With r²SCAN+rVV10, we obtain for Zr$_{2}$TiPdTe$_{8}$ (Pm) a density of states within about 0.4 eV of the Fermi level of 0.435 states/eV per atom. With HSE06 hybrid DFT, we obtain for Cu substituting for Pt (site 2 of 4) in Hf2Pt9Zn (P4/mmm) (1 in 18) a substitution energy of 0.77 eV.